hexagonal Au2Ni3Y (P6/mmm) / MACE-MPA-0 (machine-learned potential) / cell volume per atom 16 Å^3/atom
hexagonal Mo3W2N5 (P-6m2) / r2SCAN / E_f -0.3 eV/atom
trigonal NiRu3Mo2 (P3m1) / PBEsol / lowest q = 0 optical phonon frequency ν_opt (minus sign if imaginary) 66.95 cm⁻¹
tetragonal AgAuScY (P4mm) / r2SCAN / resistivity ρ at 300 K 29 μΩ·cm
rhombohedral YAg2KCl6 (R-3) / r2SCANh+SOC / calculated Eg 4.6 eV
tetragonal LiY2Si2 (P4/mbm), same cell size and shape as Y2IrSi2 / r2SCAN (remark: doubtful) / density of states within about 0.2 eV of the Fermi energy 0.454 states/eV per atom
orthorhombic Al5Sb3Se3 (Pmm2), same cell size and shape as Al5As3Se3 / r2SCAN / nearest-neighbor distance averaged over all atoms 2.400 angstrom / average distance from the Sb site to its 4 nearest neighbors 2.537 angstrom
tetragonal InHfSc2C (P4/mmm), uniaxially strained by +1% along [110] / r2SCAN / cell volume per atom 19 Å^3/atom
hexagonal scandium antimonide (P63/mmc) / TM / density of states within about 0.2 eV of the Fermi energy 0.106 states/eV per atom
tetragonal Ge4SSe2Te (P4/mmm) / PET-OMat-S (machine-learned potential) / E_f -0.1 eV/atom
cubic NiY (Pm-3m), same cell size and shape as YPt / PBEsol / density of states within about 0.2 eV of the Fermi energy 0.733 states/eV per atom / mean carrier speed at the Fermi energy 5.807 10⁵ m/s / maximum spin magnetic moment on a single atom 0.000 μB / direction-averaged ωp 5.732 eV / direction-averaged ρλ 8.873 10⁻¹⁶ Ω m²
orthorhombic Mg6Ni3RhCo2 (Immm), +2% isotropic strain within the (001) plane / PET-MAD-S 1.6 (machine-learned potential) / ΔE vs. the undeformed cell 6.883 meV per atom / average in-plane stress (σxx + σyy)/2 (tensile > 0) 3.844 GPa